At the GGA-PBEsol level, the ScNi2Zn(110) surface in #123 (film 8.8 angstroms in thickness) shows a computed bandgap of 0.00 eV.

At the HSE level, V2MoFe in #225 shows a computed bandgap of 0.00 eV.